crystal & symmetry & method & remark & result \\
\hline
Al2PAs & F-43m, No. 216 & GFN1-xTB (tight binding) & - & shear modulus (Hill average) 33.35 GPa; Young's modulus (Hill average) 86.15 GPa; highest zone-centre vibration of the computed cell 388.3 cm⁻¹; energy relative to the R3m order 0.215 meV/atom \\
Fe9NiPd2 & P4/mmm, No. 123 & EAM (force field) & doubtful: it relaxed to a cell whose proportions differ from the given one's by over 8% & shear modulus (Hill average) 68.00 GPa; Young's modulus (Hill average) 180.5 GPa; elastic constant C11 295.1 GPa; elastic constant C12 79.49 GPa; elastic constant C13 150.8 GPa; elastic constant C33 212.1 GPa \\
BiScAlN3 & P3m1 & PET-MAD-S 1.6 (machine-learned potential) & - & shear modulus (Hill average) 87.45 GPa; Young's modulus (Hill average) 224.3 GPa; elastic constant C11 291.7 GPa; elastic constant C12 134.1 GPa; elastic constant C13 80.03 GPa; elastic constant C33 374.1 GPa \\
Sc2InN3 & P-3m1, No. 164 & PET-MAD-S 1.6 (machine-learned potential) & - & shear modulus (Hill average) 129.2 GPa; Young's modulus (Hill average) 317.0 GPa; elastic constant C11 394.6 GPa; elastic constant C12 101.7 GPa; elastic constant C13 88.50 GPa; elastic constant C33 395.4 GPa \\